DFT results

crystal, functional, remark, result
Ta on Mo's site beside an adatom of H in free-standing monolayer 2H-MoS2, HSE06, the same atoms are lower as another defect; not checked against measurements, "formation energy when neutral (from bcc Ta, H2 gas and bcc Mo) -0.32 eV"
Hf on W's site beside a vacancy of S in free-standing monolayer 2H-WS2, rev-vdW-DF2, not checked against measurements, "formation energy when neutral (from hcp Hf, bcc W and α-S) 2.52 eV"